DFT results

crystal & system & method & remark & solution energy at the lowest site (from the free gas, negative if bound, median over 5 cells) [eV] \\
\hline
amorphous phase of CaMgSi₂O₆ & one He atom & PBE0-D3(BJ) on r²SCAN+rVV10 geometries & not checked against measurements; a learned potential made the glass & 0.05 \\